Computed values

| Formula | Space group | Theory | Remark | Result |
|---|---|---|---|---|
| Li2SiF6 | P321 | DFT-r2SCAN | signs depend on the cell's orientation | piezoelectric charge constant (d11) 1.1 pC/N; piezoelectric charge constant (d14) 3.5 pC/N |
| CuHg2BS4 | I-4 | DFT-r2SCAN | signs depend on the cell's orientation | piezoelectric charge constant (d14) -15.8 pC/N; piezoelectric charge constant (d15) -0.3 pC/N; piezoelectric charge constant (d31) -2.9 pC/N; piezoelectric charge constant (d36) 5.3 pC/N |
| cadmium beryllium sulfide (CdBeS2) | Pmc21 | DFT-r2SCAN | signs depend on the cell's orientation | piezoelectric charge constant (d15) -5.4 pC/N; piezoelectric charge constant (d24) -4.6 pC/N; piezoelectric charge constant (d31) -0.9 pC/N; piezoelectric charge constant (d32) -2.4 pC/N; piezoelectric charge constant (d33) 2.7 pC/N |
| tin vanadium oxide (SnV4O12) | C2 | DFT-r2SCAN | signs depend on the cell's orientation | piezoelectric charge constant (d14) -4.3 pC/N; piezoelectric charge constant (d16) 1.9 pC/N; piezoelectric charge constant (d21) -8.6 pC/N; piezoelectric charge constant (d22) 11.3 pC/N; piezoelectric charge constant (d23) 1.2 pC/N; piezoelectric charge constant (d25) -3.5 pC/N |